Simulation summary

Formula, Functional, Remark, Result
orthorhombic K2PtS2(001) on a cubic SrO(100) substrate, r2SCAN+rVV10, -, work of separation 0.583 J/m²; shortest distance across 2.50 Å; interface dipole -1.37 eV
Pm-3m ScPt3(111) on Fm-3m Xe(111), r2SCAN+rVV10, this method failed a lab check: work of separation, work of separation 0.293 J/m²